First-principles data

Task: estimate the rev-vdW-DF2//r2SCAN+rVV10 result for the etch step (*N)2GeF2 + HF(g) + H2O(g) → (*N)GeF3···*NH + H2O(g) (HF adding across the Ge-N back bond, with H2O as the proton's relay; once the site has reacted with 1 HF; Ge in place of the reacting Si atom; the site also has a dative bond to *NH2) on β-Si3N4(0001) with 6.0 NH2 and 6.0 NH per nm² (1.50 nm² cell) (remark: not checked against measurements).
Answer: reaction energy (from the separated reactants to the separated products) -0.49 eV, reaction energy (from the separated reactants to the separated products, at the best site found) -0.64 eV, reaction energy (from the separated reactants to the adsorbed products, before desorption) -1.04 eV and desorption energy of the gaseous product 0.55 eV

Task: estimate the r2SCAN+rVV10//rev-vdW-DF2 result for the reaction Ru(Cp)* → Ru* + (Cp)* on Ru(10-15) (remark: this method puts whole depositions too far uphill).
Answer: reaction energy (each species adsorbed separately) 0.33 eV

Q: What does rev-vdW-DF2//r2SCAN+rVV10 give for the reaction O-H* + MoCp2H2 → O-MoH2(C5H5)* + CpH (MoCp2H2 = bis(cyclopentadienyl)dihydridomolybdenum) on TiN(111), with a full layer of O in the places of the next N, and H on one O in three (0.93 nm² cell) (remark: not checked against measurements; the gaseous product is hardly bound there)?
A: The reaction energy (from the separated reactants to the adsorbed products) is 0.86 eV.

Task: estimate the r2SCAN+rVV10 result for the reaction [C4H7O2]* + Ru(tmm)(CO)3 → [C4H7O2]Ru(tmm)(CO)2* + CO (Ru(tmm)(CO)3 = tricarbonyl(trimethylenemethane)ruthenium) at a full inhibitor layer of butanoic acid (bound by nPrCOOH + OH* → C4H7O2* + H2O; 3.4 per nm²) on amorphous SiO<sub>2</sub> surface with an OH density of 4.1 nm⁻² (in-plane cell area 1.45 nm²) (remark: not checked against measurements; one patch of a glass that a learned potential made; the slab has a lower form).
Answer: reaction energy (from the separated reactants to the adsorbed products) 0.88 eV and reaction energy (from the separated reactants to the separated products) 1.09 eV

Q: What does optB88-vdW//rev-vdW-DF2 give for CH<sub>3</sub>CH<sub>2</sub>CH<sub>2</sub>C* dissociation to CH<sub>3</sub>CH<sub>2</sub>CHC* + H* over Si-terminated TiSi(210) (lattice constants b < c < a) (remark: not checked against measurements)?
A: The reaction energy (each species adsorbed separately) is 0.26 eV.

Q: What does r2SCAN+rVV10//rev-vdW-DF2 give for the dissociation step *Al(CH<sub>3</sub>)<sub>3</sub>I → *Al(CH<sub>3</sub>)<sub>2</sub>I + *CH<sub>3</sub> on the (111) facet of Al<sub>3</sub>Sc terminated by both Al and Sc (remark: this method puts whole depositions too far uphill; an adsorbate has partly split)?
A: The reaction energy (each species adsorbed separately) is -0.43 eV.

Q: What does rev-vdW-DF2 give for bond cleavage in CH<sub>3</sub>C(CH<sub>3</sub>)CH<sub>3</sub>* yielding CH<sub>3</sub>C(CH<sub>2</sub>)CH<sub>3</sub>* and H* on the Mo/N-terminated (001) facet of β-phase Mo<sub>2</sub>N (remark: not checked against measurements)?
A: The reaction energy (each species adsorbed separately) is -0.38 eV.

Q: What does HSE06-D3(BJ)//r2SCAN+rVV10 give for the reaction O-H* + MoCl5 → O-MoCl4* + HCl at a full inhibitor layer of aniline (bound by aniline + OH* → C6H6N* + H2O; 2.7 per nm²) on amorphous MoO3 with 4.1 OH per nm² (a model of molybdenum's native oxide) (1.46 nm² cell) (remark: not checked against measurements; a structure isn't fully relaxed; one patch of a glass that a learned potential made)?
A: The reaction energy (from the separated reactants to the adsorbed products) is -0.95 eV.

Task: estimate the HSE06-D3(BJ)//r2SCAN+rVV10 result for the reaction O-H* + Ru(EtCp)2 → O-Ru(EtCp)* + EtCpH (Ru(EtCp)2 = bis(ethylcyclopentadienyl)ruthenium) at a full inhibitor layer of 3-hexyne (bound by hexyne + H* → C6H11*; 2.5 per nm²) on amorphous HfO<sub>2</sub> surface with an OH density of 6.7 nm⁻² (in-plane cell area 1.19 nm²) (remark: not checked against measurements; one patch of a glass that a learned potential made).
Answer: reaction energy (from the separated reactants to the separated products) 1.84 eV

Task: estimate the ωB97M-V//r2SCAN+rVV10 result for the reaction O-H* + Mo(MeCp)(CO)2(NO) → O-Mo(CO)2(NO)* + MeCpH (Mo(MeCp)(CO)2(NO) = dicarbonyl(methylcyclopentadienyl)(nitrosyl)molybdenum) on hydroxylated (-111) surface of monoclinic ZrO<sub>2</sub>, with 4.5 bridging OH groups per nm² (in-plane cell area 1.33 nm²) (remark: not checked against measurements).
Answer: reaction energy (from the separated reactants to the adsorbed products) 0.11 eV, reaction energy (from the separated reactants to the separated products) 0.59 eV and desorption energy of the gaseous product 0.48 eV

Q: What does optB88-vdW//rev-vdW-DF2 give for the elementary step Al(CH<sub>3</sub>)<sub>2</sub>I* + * → Al(CH<sub>3</sub>)<sub>2</sub>* + I* on Mo(111) (remark: this method puts whole depositions too far uphill)?
A: The reaction energy (each species adsorbed separately) is -0.46 eV.

Task: estimate the r2SCAN+rVV10//rev-vdW-DF2 result for the reaction Cu(hfac)(vtms)* → Cu(vtms)* + hfac* on Cu(111) (hfac: hexafluoroacetylacetonate, vtms: vinyltrimethylsilane, SiC5H12) (remark: this method puts whole depositions too far uphill).
Answer: reaction energy (each species adsorbed separately) 0.18 eV

Task: estimate the RPBE//rev-vdW-DF2 result for cyclo[CCCHCHCH]* → CCHCHCHC* on the Al/Ni-terminated (110) surface of NiAl (remark: not checked against measurements).
Answer: reaction energy (each species adsorbed separately) -0.02 eV

Task: estimate the r2SCAN+rVV10//rev-vdW-DF2 result for the dissociation of adsorbed CHCHC into adsorbed CCHC and H on CH<sub>3</sub>C-precovered Rh(111) (4.0 CH<sub>3</sub>C per nm²) (slab cell with a surface area of 1.01 nm²) (remark: not checked against measurements; the slab's lower magnetic state isn't used).
Answer: reaction energy (each species adsorbed separately) 0.02 eV

Q: What does r2SCAN+rVV10 give for the reaction GeCl2(g) → GeCl2* (addition to dangling bonds; the Ge atom bridges the two sites) at the two atoms of the upper terrace's last dimer (bare Si and bare Si) on clean Si(001)-(2×1) terraces separated by rebonded SB steps (in-plane supercell area 4.73 nm²) (remark: not checked against measurements; other bonds change too; the steps were kept buckled, though a level form with spins is lower in some methods)?
A: The reaction energy (from the separated reactants to the product) is -1.75 eV.

Q: What does optB88-vdW//rev-vdW-DF2 give for decomposition of adsorbed SiF(CH<sub>3</sub>)<sub>2</sub> to adsorbed SiFCH<sub>3</sub> and adsorbed CH<sub>3</sub> on the W(110) surface (remark: not checked against measurements)?
A: The reaction energy (each species adsorbed separately) is -0.32 eV.

Q: What does rev-vdW-DF2 give for the step in which adsorbed Ir(CH<sub>2</sub>CHCH<sub>2</sub>)(CO)<sub>3</sub> and adsorbed H react to give adsorbed Ir(CO)<sub>3</sub> and adsorbed CH<sub>3</sub>CHCH<sub>2</sub> on Al/Ir-terminated IrAl(110) (remark: this method puts whole depositions too far uphill)?
A: The reaction energy (each species adsorbed separately) is -0.20 eV.

Task: estimate the RPBE//r2SCAN+rVV10 result for the reaction 2 Sb (top layer) → Sb2(g) + a dimer vacancy (desorption of a group V dimer) at the two atoms of one dimer (bare Sb and bare Sb) on clean Ge(001)-2×1, with its top layer of Sb (2.56 nm² cell) (remark: not checked against measurements; for the first to leave a perfect terrace).
Answer: reaction energy (to the separated products) 3.15 eV

Task: estimate the rev-vdW-DF2 result for the reaction COH* → OH* + C* on Si-terminated MnP-type RhSi(011) (axes b < a < c) (remark: not checked against measurements).
Answer: reaction energy (each species adsorbed separately) -0.88 eV

Task: estimate the PBE0-D3(BJ) on r2SCAN+rVV10 geometries result for the reaction Si-CH3 + H2O → Si-OH + CH4 of one molecule with one Si-CH3 bond in Si<sub>40</sub>C<sub>44</sub>H<sub>60</sub> model of a-SiC:H at 42 at% H (at one 1.89 Å bond picked for a low product, with the attacked Si bonded to 3 C and 1 Si, and the leaving C to 3 H and 1 Si at angles of 107°, 107° and 119° to the bond) (remark: the same calculation in r2SCAN+rVV10 missed its lab check on reaction energies; the glass is a bond-switching model).
Answer: reaction energy (from the free gas and the empty glass, with the by-product removed to the gas, negative if favourable) -1.16 eV

Q: What does RPBE//rev-vdW-DF2 give for the surface reaction HCO* → CO* + H* on the Al-terminated γ-TiAl(110) surface (remark: not checked against measurements)?
A: The reaction energy (each species adsorbed separately) is -0.27 eV.

Q: What does RPBE//r2SCAN+rVV10 give for the reaction Br* + H* → HBr(g) (recombinative desorption) at two neighbouring top atoms (Ge-Br and Ge-H) on otherwise H-covered Si(111) (1.15 nm² cell) (remark: not checked against measurements)?
A: The reaction energy (to the separated products) is 2.15 eV, the reaction energy (to the adsorbed products, before desorption) is 2.16 eV and the desorption energy of the gaseous product is -0.01 eV.

Q: What does r2SCAN on r2SCAN+rVV10 geometries give for the reaction Ta-O + H2 → Ta-H + H-O of one molecule with one Ta-O bond in amorphous Ta2O5 (mean over 3 typical bonds) (remark: the same calculation in r2SCAN+rVV10 missed its lab check on reaction energies; a learned potential made the glass; the search is unsure in glasses with a metal; reducing the cations instead may be far more favourable; at some sites the attacked bond doesn't fully break)?
A: The reaction energy (from the free gas and the empty glass, negative if favourable) is 1.44 eV.

Task: estimate the HSE06-D3(BJ)//r2SCAN+rVV10 result for the reaction O-[C3H9Si]* + MoOF4 → O-MoOF3* + [C3H9Si]F at a full inhibitor layer of (dimethylamino)trimethylsilane (bound by SiMe3(NMe2) + H* → SiC3H9* + C2H7N; 2.7 per nm²) on amorphous Al<sub>2</sub>O<sub>3</sub> surface with an OH density of 7.2 nm⁻² (in-plane cell area 1.11 nm²) (remark: not checked against measurements; one patch of a glass that a learned potential made; the slab has a lower form).
Answer: reaction energy (from the separated reactants to the adsorbed products) -1.40 eV and reaction energy (from the separated reactants to the separated products) -0.99 eV